{"compound": "a-SiO₂ (4.1 OH/nm²)", "system": "reaction Ru(tmm)(CO)3 → Ru(tmm)(CO)2* + CO (Ru(tmm)(CO)3 = tricarbonyl(trimethylenemethane)ruthenium) at a full inhibitor layer of (tert-butyl)(dimethylamino)dimethylsilane (bound by SiMe2(tBu)(NMe2) + H* → SiC6H15* + C2H7N; 2.1 per nm²), less one molecule per cell,, surface cell area 1.45 nm²", "method": "optB88-vdW//r2SCAN+rVV10", "remark": "not checked against measurements; one patch of a glass that a learned potential made; the slab has a lower form", "transition-state energy referenced to the reactants at infinite separation [eV]": 0.84, "ΔE‡ (from the adsorbed state) [eV]": 1.72, "inhibitor-induced shift in transition-state energy (inhibited minus uninhibited surface, each at its best site) [eV]": 0.13, "reaction energy before product desorption, relative to the separated reactants [eV]": 0.66, "net reaction energy with reactants and products at infinite separation [eV]": 0.93}